First-principles data

formula & symmetry & case & functional & shortest carbon-niobium distance [Å] & d(C–nearest ideal Nb site) [Å] \\
\hline
Nb & Im-3m & interstitial C, most stable site, C next to 6 Nb & r²SCAN & 2.09 & 1.66 \\